Calculated properties

crystal, symmetry, system, theory, remark, result
tetragonal MnTi2O4(101), "I41/a, No. 88", terminated by a half-occupied layer of Ti over Mn, r²SCAN+U, -, local moment on the titanium atoms nearest the surface 1.14 μB; local moment on the manganese atoms nearest the surface 4.02 μB
baddeleyite-type HfO2, -, pair made of an In-for-Hf substitution and a Si-for-Hf substitution (In_Hf–Si_Hf), hybrid DFT (HSE06), the host may rearrange around In_Hf–Si_Hf(+2); the host may rearrange around In_Hf(+1), E_bind (positive means attraction) for Fermi level at the host's own trapped hole's level 0.49 eV
triclinic C22H34Co2N2O20(100), "P-1, No. 2", "terminated by O (out of CO) over a half-occupied layer of H, CO, O, a half-occupied layer of H, H, C (out of CO) and C, from the bulk band edges", hybrid DFT (HSE06), -, VBM depth below vacuum 7.0 eV
hexagonal close-packed Os(10-10), -, terminated by Os over Os, DFT (r2SCAN), -, surface energy per unit area 3.7 J m-2
tetragonal FeAl(100), "P4/mmm, No. 123", terminated by Al over Fe, DFT (r2SCAN), -, work function Φ 4.0 eV
triclinic C24H24Cl6Cu2N4O8(010), "P-1, No. 2", "terminated by H (out of CH2) over H (out of CH), C (out of CH2), H (out of CH), Cl (out of HCl), CO (out of C3OH), a half-occupied layer of H, Cl (out of N2Cl) and C, from the bulk band edges", hybrid DFT (HSE06), -, E_vac − E_CBM 3.3 eV
cubic Sr3BiN, "Pm-3m, No. 221", N interstitial (N_i), r²SCAN+rVV10 with HSE06 band edges, -, number of unpaired electrons in the +1 charge state 2; number of unpaired electrons in the 0 charge state 1; number of unpaired electrons in the -1 charge state 0.00
tetragonal Hf2RuPdBi2, "I-42d, No. 122", Bi vacancy defect (Vac_Bi), r²SCAN with HSE06 band edges, -, number of unpaired electrons in the +1 charge state 0.00; number of unpaired electrons in the 0 charge state 1
orthorhombic Al2O3, "Pbcn, No. 60", hole self-trapping, DFT (r2SCAN), -, polaron stabilization energy 1.03 eV; level position above the VBM 2.77 eV; energy cost of the lattice distortion 1.74 eV
tetragonal AgZn2AlTe4, "I-42m, No. 121", excess electron self-trapped as a small polaron, r²SCAN+rVV10, no self-trapped carrier was found, polaron stabilization energy 0.00 eV
tetragonal Sc3CuO(101), "P4/mbm, No. 127", terminated by Sc over ScCuO, DFT (r2SCAN), -, work function Φ 3.3 eV
K2ThSeS2, C2/m, "K vacancy, site 2a at 0 0 0", r²SCAN+rVV10 with HSE06 band edges, further charges may be stable, luminescence band width at 300 K for capture of an electron by the defect with charge 0 0.44 eV